Calculated properties

We ran r2SCAN+rVV10 on the reaction H* + H* → H2(g) (recombinative desorption) at the two atoms of one dimer (Si-H and Si-H) on otherwise clean 2×1-reconstructed Si0.75Ge0.25(001) (2.41 nm² cell) (remark: this method missed its lab check on barriers; one random arrangement of the alloy) and found that its activation energy barrier (Ea) is 2.46 eV and its reverse barrier from the adsorbed products is 0.47 eV. When *Ni(C2H5)Cl → *Ni(C2H4)Cl + *H on the Al/Ni-terminated NiAl(110) facet is calculated with rev-vdW-DF2 (remark: the barrier may be too low, as DFT didn't follow the whole path), the breaking C-H bond distance at the TS is 1.44 angstrom, the magnitude of the TS imaginary frequency with the slab atoms held fixed is 865 cm^-1, the Bader charge on the adsorbate in the transition state (net) is -0.96 e and the ZPE correction to Ea,fwd is -0.10 eV. When an ordered monolayer of the aminosilane C12H29NSi (O-H* + R-SiMe2(NMe2) → O-SiMe2R* + HNMe2, R = octyl) on hydroxylated α-quartz SiO2(0001) (9.7 geminal silanols/nm²) is calculated with rev-vdW-DF2 (remark: this kind of calculation missed its lab check), the grafting density giving the lowest per-molecule energy (of 1.95, 2.44 and 3.25) is 1.95 molecules/nm². When gaseous IrO2Br2 (name: dibromodioxoiridium) is calculated with binary-encounter-Bethe (BEB) theory on Hartree-Fock orbitals with an ωB97M-V threshold (remark: not checked against measurements; its ionization threshold is unsure; Hartree-Fock's electronic state may differ from DFT's), the total ionization cross section at an incident electron energy of 70 eV is 13.6 Å², the total ionization cross section at an incident electron energy of 100 eV is 13.4 Å², the total ionization cross section at an incident electron energy of 200 eV is 10.9 Å², the total ionization cross section at an incident electron energy of 500 eV is 6.53 Å² and the total ionization cross section at an incident electron energy of 1000 eV is 4.00 Å². When Y substituting for Al at the 180° domain wall on (11-20) in wurtzite AlN (the armchair inversion boundary, charge 0, one defect per 107 Å² of wall) is calculated with r2SCAN on r2SCAN+rVV10 geometries (remark: not checked against measurements), the defect binding energy at the domain wall, where positive values favour binding is 0.034 eV and the magnitude of ΔE between the domains on either side of the wall is 0.000 eV. We ran transition-state theory on rev-vdW-DF2//r2SCAN+rVV10 on butylsilane adsorbed on bare TiN(100) slab (1.16 nm² cell) (remark: not checked against measurements) and found that its Arrhenius activation energy Ea,des for desorption of the intact molecule, T = 250 °C is 0.87 eV, its log10 of the first-order rate constant for molecular desorption in s⁻¹ at 150 °C is 9.2, its log10 of the first-order rate constant for molecular desorption in s⁻¹ at 250 °C is 11.2 and its log10 of the first-order rate constant for molecular desorption in s⁻¹ at 350 °C is 12.5. When an extra Y atom in organosilicate glass (SiCOH) with two methyl groups to three Si (charge +1, mean over cells) is calculated with r2SCAN (remark: the glass is a bond-switching model; charge or spin leaves the guest in some cells; an electronic state is unsure; a saddle is unconfirmed), the Bader charge of yttrium (Y) at the saddle point of the diffusion hop is 2.00 e, the net spin moment at the transition state of migration is 0 μ_B, the first-neighbor distance of Y at the saddle point for migration is 2.15 angstrom and the distortion energy of the amorphous matrix at the saddle point for migration is 8.79 eV. We ran r2SCAN+rVV10 on the reaction H* + H* → H2(g) (recombinative desorption) at an adatom and the nearest rest atom (Ge-H and Ge-H) on otherwise clean Si(111)-(2×2) with adatoms (1.54 nm² cell) and found that its zero-point energy correction to the reaction energy to the separated products is -0.14 eV. We ran CCSD(T)//ωB97X-D3(BJ) on gaseous IrO2(OH)2 (name: dihydroxodioxoiridium) (remark: not checked against measurements) and found that its adiabatic ionization energy (AIE) is 9.20 eV, its VEA is 1.93 eV, its adiabatic EA is 3.34 eV and its vertical detachment energy of the anion is 5.37 eV. We ran r2SCAN-D4//PBE0-D3(BJ) on the gas-phase reaction SnMe3Et → SnHMe3 + C2H4 (remark: not checked against measurements) and found that its reaction enthalpy at 298 K is 110.1 kJ mol⁻¹. When interstitial N at the (101)[010] symmetric tilt grain boundary in θ-CuAl2 (1.08 solute atoms per nm²) is calculated with RPBE (remark: not checked against measurements; a lower structure of the clean boundary exists), the segregation energy at the most favourable site relative to the corresponding bulk CuAl2 site, negative if bound is -0.47 eV. When single tantalum adatom on a suspended hexagonal SiO2 bilayer without defects is calculated with r2SCAN+rVV10 (remark: not checked against measurements; a lower path may be missing; a trap on the path costs more to leave; assumes that the spin changes freely), the through-plane migration barrier across the sheet from the landing site is 0.72 eV. When fluorine on the nitrogen site in GaN (with the pure elements as reservoirs) is calculated with HSE06 (remark: not checked against measurements), the defect formation enthalpy with the Fermi energy at midgap is -1.53 eV, the ground-state defect charge for EF − EV = Eg/2 is 2 e, the E_form at the VBM (q = +2) is -4.75 eV and the E_form at the VBM (q = 0) is 0.70 eV. When *AlH(CH3)F → *AlH(CH3) + *F on the Al/Rh-terminated RhAl(110) facet is calculated with harmonic transition-state theory on RPBE//rev-vdW-DF2 (remark: a bond is so stretched that an adsorbate may be little more than its pieces; the saddle has no imaginary mode on a rigid slab), the common logarithm of the rate constant of the back reaction in s⁻¹ per site, at 300 °C and unit coverages is 8.8. We ran r2SCAN on rescaled PBEsol geometries on a free-standing 4.99 nm thick (110) film of cubic CoAl (Pm-3m) (25 atomic layers, 300 K, current along [1-10]) (remark: not checked against measurements) and found that its Sharvin conductance per unit width with EF shifted by -0.2 eV is 19.6 G₀/nm, its Sharvin conductance per unit width with EF shifted by -0.1 eV is 20.8 G₀/nm, its Sharvin conductance per unit width with EF shifted by +0.1 eV is 24.5 G₀/nm and its Sharvin conductance per unit width with EF shifted by +0.2 eV is 32.0 G₀/nm. We ran harmonic transition-state theory on optB88-vdW//rev-vdW-DF2 on N2* → 2 N* on B-precovered Mo(110) (23.2 B/nm²) (1.12 nm² cell) (remark: the same calculation in rev-vdW-DF2 missed its lab check on clean surfaces' barriers) and found that its log10 k_fwd (s⁻¹) at 200 °C is 11.9, its log10 k_fwd (s⁻¹) at 300 °C is 12.1, its log10 k_fwd (s⁻¹) at 400 °C is 12.3, its common logarithm of the rate constant of the back reaction in s⁻¹ per site, at 300 °C and unit coverages is -8.0 and its log10 γ at 300 °C, γ = reaction probability per gas-surface collision is -0.8. When the reaction RuCp2* → Ru(Cp)* + (Cp)* on Ru(0001) precovered with 10.1 O per nm² (1.59 nm² cell) is calculated with harmonic transition-state theory on optB88-vdW//rev-vdW-DF2 (remark: the same calculation in rev-vdW-DF2 missed its lab check on clean surfaces' barriers; DFT didn't follow the whole path; may be too fast, as any rise to the separated fragments isn't counted), the log10(reaction probability per collision from the gas) at 300 °C, site blocking by the layer ignored is -10.0. We ran a collision-limit estimate on r2SCAN-D4//PBE0-D3(BJ) on the gas-phase reaction YBr3 → YBr2 + Br (remark: not checked against measurements) and found that its upper bound on log10(k∞/s⁻¹) at 200 °C is -33.0, its upper bound on log10(k∞/s⁻¹) at 300 °C is -24.3 and its upper bound on log10(k∞/s⁻¹) at 400 °C is -18.1. When N_O in amorphous In-Ga-Zn-O (In:Ga:Zn = 3:1:1) (charge -1, as a nitride ion, with N bonded to Zn at 1.93 Å, In at 2.05 Å, In at 2.07 Å, In at 2.15 Å) is calculated with r2SCAN (remark: a learned potential made the glass), the highest local vibrational mode frequency of the defect (harmonic, frozen host) is 685 cm^-1 and the net Bader charge of that nitrogen atom is -1.51 e. When the gas-phase dissociation Mo(NtBu)2(NMe2) → Mo(NtBu)2 + NMe2 is calculated with PBE0-D3(BJ)//ωB97X-D3(BJ) (remark: not checked against measurements; a ground state's spin is unsure), the D_0 is 3.54 eV. We ran LDA + Landauer transport on Mn on the Ru site at the Σ3 (112)[1-10] symmetric tilt grain boundary of CsCl-type RuAl (4.59 solute atoms per nm²) (remark: the same calculation in r2SCAN missed its lab check on pure metals' clean boundaries; the solute changed the boundary's structure; what a magnetic solute adds depends strongly on the functional; may not be converged) and found that its spin-up RA product is 2.53 fΩ m² and its spin-resolved specific resistance (spin down) is 3.12 fΩ m². We ran r2SCAN on an O atom (bonded to 3 In and 1 Zn; 2.70 Å from the defect) at an O vacancy holding one H (charge -1; as H on metal; the missing O was bonded to 1 In and 3 Zn; nearest metals In at 1.4 Å, Zn at 2.2 Å, Zn at 2.4 Å, Zn at 3.0 Å and In at 3.2 Å) in glassy InGaZnO4 (remark: not checked against measurements; a learned potential made the glass; metals trap two of the electrons, and in HSE06 such forms are almost never as stable as charge +1; includes a lasting rearrangement of the glass; without the cell's charged background, about 0.2 eV higher per unit of positive charge; with the core hole its sign may differ) and found that its O 1s XPS binding energy shift (initial-state approximation) referenced to the mean of all O sites in the defect-free film is 0.15 eV and its O 1s binding energy shift in the initial-state approximation, relative to the same atom without the defect is -0.14 eV. We ran r2SCAN on cubic Li2AuIn (F-43m) (remark: not checked against measurements) and found that its λe-ph is 0.463, its transport e-ph coupling strength λtr is 0.457 and its ωln (log-averaged phonon frequency) is 9.87 meV. We ran r2SCAN (VASP) on O on P's site at the coherent twin boundary on (111) in cubic InP (F-43m) (a rotation twin, charge +1) and found that its Q_Bader(O), site nearest the fault plane is -1.1 e, its closest oxygen–indium contact at the position nearest the plane of the fault is 2.357 angstrom, its off-center displacement of O at the site closest to the fault plane is 0.00 angstrom, its oxygen Bader net charge away from the fault (bulk-like site) is -1.1 e, its minimum O–In distance far from the fault plane is 2.355 angstrom and its off-site shift Δr(O) at a site remote from the fault is 0.00 angstrom. We ran ωB97M-V//ωB97X-D3(BJ) on gaseous Sb(OEt)2⁻ (anion of: diethoxoantimony) and found that its ground-state spin multiplicity (2S + 1) is 1. We ran r2SCAN on HSE06 geometries on the silicon-vacancy pair (Si_C–v_C) in 4H-SiC (4H polytype, charge -1, spin 1/2, on the quasi-cubic site of C and the quasi-cubic site of C, about C1 symmetry, nucleus: Si with 3 C at 1.90 to 1.96 Å, 2.89 Å from the atom with the most spin) (remark: the isotropic part lacks core polarization) and found that its ²⁹Si isotropic hyperfine coupling constant is -304 MHz and its anisotropic ²⁹Si hyperfine constant b (A∥ = a + 2b) is -21.7 MHz. We ran HSE06 on r2SCAN+rVV10 geometries on Y-doped wurtzite Al0.75Sc0.25N with Y on 8.33% of cation sites ((0001) film at +3% biaxial strain, one quasi-random Al32Sc12Y4N48 cell, lowest unconstrained path found for polarization reversal in 48 formula units) and found that its calculated bandgap energy (at the transition state) is 3.50 eV. We ran ωB97M-V//ωB97X-D3(BJ) on the reaction OsI⁺(g) → Os(g) + I⁺(g) (remark: not checked against measurements; includes a large, rough spin-orbit shift) and found that its fragmentation energy at 0 K is 4.40 eV. We ran r2SCAN+rVV10 on one Nb atom on free-standing pristine monolayer 1H-MoTe2 (at the transition state for passing through) (remark: the spin state depends on the k-mesh; the top is a crossing of two electronic states) and found that its Hirshfeld spin moment of Nb is 0.76 μ_B and its N↑ − N↓ is 1 μ_B. When Br on O's site in monoclinic HfO2 (P21/c) (on the O site with 3 Hf neighbours at a mean 2.08 Å, net spin 0 μB at charge +5 and 1 μB at charge +4) is calculated with HISS (remark: it has rearranged away from the named sites; a lower electronic state was found; one charge is never the lowest (negative U); an unsure charge correction; such values missed their lab check), the FWHM at 0 K of the luminescence from electron capture by a centre of charge +5 is 0.74 eV. We ran a mean-field microkinetic model on r2SCAN+rVV10//rev-vdW-DF2 (worse than guessing on published processes) on thermal ALD of PtSi on Si-terminated PtSi(011) (axes b < a < c) from Pt(CH2CHCH2)2, then SiH2I2 (doses: 10 Pa for 2 s then 100 Pa for 10 s, with 5 s purges) (remark: this model missed its lab check; growth from the precursor alone may be false; the model has no sink for the precursor's carbon, so any that stays limits growth; some by-products' volatility is assumed; no growth of PtSi, with solid C favoured; that may be false, as this functional puts deposition too far uphill; not yet steady) and found that its net Pt gain per ALD cycle at a substrate temperature of 300 °C is 0.00 atoms/nm², its net Si gain per ALD cycle at a substrate temperature of 300 °C is 0.00 atoms/nm², its net Pt gain per ALD cycle at a substrate temperature of 400 °C is 0.040 atoms/nm² and its net Si gain per ALD cycle at a substrate temperature of 400 °C is 0.040 atoms/nm². We ran scalar-relativistic MP2 on the Cu + W system (two neutral atoms in free space) (lowest electronic state found, head-on collision, by centre-of-mass energy) (remark: not checked against measurements; lacks spin-orbit coupling, which matters here; less sure, as one determinant describes the pair poorly) and found that its minimum internuclear distance at a collision energy of 1 eV is 1.859 angstrom, its minimum internuclear distance at a collision energy of 3 eV is 1.739 angstrom and its minimum internuclear distance at a collision energy of 100 eV is 1.074 angstrom.